Calculated properties

nickel metavanadate (NiV₂O₆) (space group C2/c) by PBEsol+DMFT => max. long-lived d moment (PM state) 1.843 Bohr magnetons, largest unscreened (instantaneous) d-shell local moment 1.892 Bohr magnetons
La₂NiGeO₆ (space group C2/m), Si_Ge, 1 in 4 by PBEsol+DMFT (remark: not the ground state) => max. long-lived d moment (PM state) 1.859 Bohr magnetons, largest unscreened (instantaneous) d-shell local moment 1.901 Bohr magnetons
B2 CoGa (space group Pm-3m), Fe substituting for Ga, 1 in 16 by PBEsol+DMFT => max. long-lived d moment (PM state) 2.520 Bohr magnetons, largest unscreened (instantaneous) d-shell local moment 2.720 Bohr magnetons
Ba₂CrO₃F (space group P4/nmm) by PBEsol+DMFT => max. long-lived d moment (PM state) 2.905 Bohr magnetons, largest unscreened (instantaneous) d-shell local moment 3.043 Bohr magnetons